Computed values

[PBEsol] Cu [Fm3̄m], solute W on the (111) surface, stepped (557) surface, unreconstructed, close-packed {100}-faceted steps, 12.4 Å terraces, atomic W adsorbed on the terrace at 7.6 Å spacing parallel to the step: atomic magnetic moment of tungsten = 2.3 μB